Simulation summary

- Ni5AuAg2 in Fmm2: DFT-PBEsol energy of mixing from Au3Ag and Ni3Ag in the Pmm2 structure 12.70 meV/atom, Poisson's ratio (Hill average) 0.371, longitudinal speed of sound in a polycrystal 4.670 km/s, transverse speed of sound in a polycrystal 2.118 km/s, elastic Debye temperature 303.9 K